Simulation summary

## Hg4SSe3 [R-3m]
DFT-PBEsol results
remark: doubtful
density of states N(E) averaged over approximately E_F ± 0.2 eV: 0.469 states/eV per atom

## MoCuAl4 [I4/mmm], at the lattice parameters of TiCuAl4
DFT-PBEsol results
phonon contribution to the basal-plane electrical resistivity at 300 K: 12.18 uOhm cm
ρ_ph(300 K) along c: 10.55 uOhm cm
λ_ep: 0.165
electronic MFP λ_e (T = 300 K): 23.11 nm